First-principles data

Crystal	Space group	Method	Theoretical density [g/cm^3]	E_hull (compound itself excluded from the hull) [meV per atom]	D(EF) [per eV per atom]
YFe2B2	I4/mmm	PBEsol	6.23	4	0.59